DFT results

Within r2SCAN, an O atom (bonded to 1 Ga and 2 Zn at 1.84 to 2.00 Å) in amorphous InGaZnO4 of low density (4.75 g/cm³) (defect-free, quenched sample 1) (remark: such values missed their lab check; a learned potential made the glass) is found to have a ¹⁷O quadrupole coupling C_Q (eQV_zz/h) of 5.47 MHz and an asymmetry parameter η of the electric field gradient tensor of 0.54. Within r2SCAN, an O atom (bonded to 3 Ga; 3.69 Å from the defect) at interstitial H (charge +1; as a hydroxyl; nearest metals Ga at 2.4 Å, Ga at 2.4 Å, Ga at 2.7 Å, Ga at 2.7 Å and Ga at 2.7 Å) in Ga2O3 with an amorphous structure (remark: such values missed their lab check; a learned potential made the glass) is found to have a ¹⁷O quadrupole coupling C_Q (eQV_zz/h) of 5.84 MHz and an asymmetry parameter η of the electric field gradient tensor of 0.60.